Calculated properties

We ran DFT-r2SCAN on cubic intermetallic Y₂NiRh [Fm3̄m] and found that its magnetic moment is 0.00 μB/atom. When Hf4CS [P-6m2] is calculated with DFT-r2SCAN, the magnetic moment is 0.00 μB/atom. We ran DFT-r2SCAN on tetragonal Y₂Ti₅AlSi₂ (yttrium titanium aluminum silicide) [I4/mmm] and found that its magnetic moment is 0.08 μB/atom. When tetragonal SrAl₂Si₂ (strontium aluminum silicide) [I4/mmm] is calculated with DFT-r2SCAN, the magnetic moment is 0.00 μB/atom. We ran DFT-r2SCAN on tetragonal ordered Mg₀.₅Zn₀.₅O [I4₁/amd] and found that its magnetic moment is 0.00 μB/atom. We ran r2SCAN+rVV10 on trigonal LaZrTaO₆ (lanthanum zirconium tantalum oxide) [P312] and found that its magnetic moment is 0.00 μB/atom. When monoclinic RbCoS₂ (rubidium cobalt sulfide) [C2/c] is calculated with r2SCAN+rVV10, the magnetic moment is 0.25 μB/atom. When Tm3B2N4 [Immm] is calculated with DFT-r2SCAN (remark: 4f moments left out), the magnetic moment is 0.00 μB/atom. When SrAlSiN3 [Cc] is calculated with r2SCAN+rVV10, the magnetic moment is 0.00 μB/atom. When monoclinic ScNbN₂Br₂ [P2/c] is calculated with r2SCAN+rVV10, the magnetic moment is 0.00 μB/atom. We ran DFT-r2SCAN on trigonal Ac₂ThN₂ (actinium thorium nitride) [P3̄m1] and found that its magnetic moment is 0.29 μB/atom. We ran DFT-PBE on monoclinic Pa₂O₅ (protactinium oxide) [C2/c] and found that its magnetic moment is 0.00 μB/atom.